DFT results

ordered ZnS$_{0.25}$Se$_{0.75}$ (Amm2, No. 38) (-1.5% uniaxial strain along [010]) was studied in PET-OMat-S (machine-learned potential), where its energy relative to the unstrained cell equals 1.237 meV/atom and its uniaxial stress, positive in tension equals -1.186 GPa.